Ba2TiTaO6 [P4/mmm], +1% biaxial strain in the (001) plane, other dimensions held / DFT-PBEsol / nearest-neighbor distance averaged over all atoms: 2.177 Å / shortest bond length from Ta to its first coordination sphere: 2.001 Å / first-shell Ta bond distance (max.): 2.037 Å
Mn6SnBi [P-6m2] / DFT (r2SCAN) / computed energy gap: 0.00 eV